DFT results

We ran r²SCAN+U on IrCuCaO5 [#2] and found that its energy of formation is -1.46 eV/atom.
We ran DFT (r2SCAN) on Sn4InPt3La2 [#115] and found that its energy of formation is -0.86 eV/atom.
We ran DFT (r2SCAN) on Fe6Ti5Sc [#71] and found that its energy of formation is -0.16 eV/atom.
When Cr4GeC2As [#187] is calculated with DFT (r2SCAN), the energy of formation is -0.08 eV/atom.
We ran r²SCAN+rVV10 on AcK3Sb2Se6 [#12] and found that its energy of formation is -1.22 eV/atom.
We ran DFT (r2SCAN) on PuRu2 [Fd-3m] and found that its energy of formation is -0.20 eV/atom.
We ran DFT (r2SCAN) on AlPaTiO6 [P-31c] and found that its energy of formation is -3.51 eV/atom.
When AgAlSe2O6 [#33] is calculated with DFT (r2SCAN), the energy of formation is -1.38 eV/atom.
When AuK2P [#63] is calculated with r²SCAN+rVV10, the energy of formation is -0.58 eV/atom.
When Mg2K3Br7 [#65] is calculated with r²SCAN+rVV10, the energy of formation is -1.79 eV/atom.
We ran r²SCAN+rVV10 on Ba2InP2 [Cmc21] and found that its energy of formation is -1.00 eV/atom.
We ran r²SCAN+rVV10 on CaAgCsBr4 [#11] and found that its energy of formation is -1.68 eV/atom.
When Ca4Ba5 [#139] is calculated with DFT (r2SCAN), the energy of formation is 0.03 eV/atom.
We ran DFT (r2SCAN) on In5PtPdCa [#44] and found that its energy of formation is -0.54 eV/atom.
When Rh3Ni [#139] is calculated with DFT (r2SCAN), the energy of formation is 0.02 eV/atom.
When PtRhLaCa [#38] is calculated with DFT (r2SCAN), the energy of formation is -0.86 eV/atom.
When UNiRbSe3 [#63] is calculated with r²SCAN+rVV10, the energy of formation is -1.27 eV/atom.
We ran r²SCAN+rVV10 on Sn2PTe [#166] and found that its energy of formation is -0.11 eV/atom.
When MnZn3Se4 [#215] is calculated with DFT (r2SCAN), the energy of formation is -0.86 eV/atom.
When Pt2La3Ge4 [#12] is calculated with DFT (r2SCAN), the energy of formation is -1.11 eV/atom.
When ZrHfGeC [#187] is calculated with DFT (r2SCAN), the energy of formation is -0.90 eV/atom.
When CuPdLa2Ge2 [#187] is calculated with DFT (r2SCAN), the energy of formation is -0.87 eV/atom.
We ran DFT (r2SCAN) on Ac3MoO6Cl3 [P63/m] and found that its energy of formation is -3.18 eV/atom.
When Ca4FeSn8 [Pmm2] is calculated with DFT (r2SCAN), the energy of formation is -0.37 eV/atom.
When MnNaKI4 [#11] is calculated with r²SCAN+U+rVV10, the energy of formation is -1.23 eV/atom.
When Zn3TlCs2F12 [#166] is calculated with DFT (r2SCAN), the energy of formation is -2.48 eV/atom.
When TcTl2Cl6 [#225] is calculated with r²SCAN+rVV10, the energy of formation is -1.24 eV/atom.
We ran DFT (r2SCAN) on CoIr6Pt [C2/m] and found that its energy of formation is 0.03 eV/atom.
We ran r²SCAN+rVV10 on Ag2BaSiTe3S [#8] and found that its energy of formation is -0.70 eV/atom.
When MoCr2B4 [Immm] is calculated with DFT (r2SCAN), the energy of formation is -0.41 eV/atom.
When Rb3Ba2UTe6 [C2/m] is calculated with r²SCAN+rVV10, the energy of formation is -1.48 eV/atom.
We ran DFT (r2SCAN) on RhPdTe [#11] and found that its energy of formation is -0.28 eV/atom.